compound, space group, theory, current spin polarisation (positive for majority spin) [%], minimum directional plasma frequency [eV], ħω_p (largest principal component) [eV], "bulk resistivity times mean free path, ρ0λ [10⁻¹⁶ Ω m²]", ρ0λ along the optimal transport axis [10⁻¹⁶ Ω m²], (ρλ)_max (worst axis) [10⁻¹⁶ Ω m²]
ThOs2, P63/mmc, r2SCAN, 0.00, 3.21, 4.08, 13.8, 10.4, 16.5